DFT results

At the DFT (r2SCAN) level, Hf2PTe (space group P63/mmc, #194) shows a bulk modulus B_0 of 113 GPa.
At the DFT (r2SCAN) level, CrCmPoO6 (space group P-31c) shows an electron density-of-states effective mass of 2.7 m₀, an effective DOS N_c (T = 300 K) of 1.1e+20 cm⁻³, a CB1–CB2 separation within the CBM spin channel of 0.06 eV, an effective mass (holes) of 2.1 m₀, a density of states effective mass of holes of 3.3 m₀ and a valence-band effective DOS at 300 K of 1.5e+20 cm⁻³.
At the DFT (r2SCAN) level, Sc3ZrO (space group P4/mmm) shows a nearest-neighbour Sc–O distance of 2.20 Å and a nearest-neighbour Sc–Zr distance of 3.19 Å.
According to DFT (r2SCAN), RbPmMo2O8 (space group P-3m1) has an ab-plane hole mass of 4.2 m₀ and a m_h* (∥ c) of 5.9 m₀.
At the r²SCAN+rVV10 level, Cs6BrCl5 (space group C2/m, #12) shows a 5p orbital population per Cs atom (occupied states) of 6.0, a centre of gravity of the occupied Cs 5p states with respect to the top of the valence band of -6.03 eV, a 4p orbital population per Br atom (occupied states) of 5.8, a centre of gravity of the occupied Br 4p states with respect to the top of the valence band of -0.11 eV, a 3p orbital population per Cl atom (occupied states) of 5.8 and a centre of gravity of the occupied Cl 3p states with respect to the top of the valence band of -0.48 eV.
According to r²SCAN+U, Rb3Zn2CoF9 (space group P-3m1) has an electron density-of-states effective mass of 25 m₀, an effective DOS N_c (T = 300 K) of 3.2e+21 cm⁻³, a CB1–CB2 separation within the CBM spin channel of 0.24 eV, a density of states effective mass of holes of 26 m₀, a valence-band effective DOS at 300 K of 3.2e+21 cm⁻³ and a separation of the two highest valence bands in the VBM spin channel of 0.00 eV.
At the DFT (r2SCAN) level, NiPdZn2 (space group P4/mmm, #123) (remark: metallic, and in good metals electrons carry most of the heat) shows a bulk-to-shear modulus ratio of 2.80, a speed of sound (longitudinal) of 5.03 km s⁻¹, a transverse elastic wave velocity v_t of 2.48 km s⁻¹, a Debye sound velocity v_D of 2.78 km s⁻¹, a Θ_D of 354 K and a κ_min of 1.0 W m-1 K-1.
According to r²SCAN+rVV10, TlHgRuCl6 (space group C2, #5) has a nearest-neighbour Ru–Cl distance of 2.35 Å, a nearest-neighbour Hg–Cl distance of 2.64 Å and a nearest-neighbour Tl–Cl distance of 3.00 Å.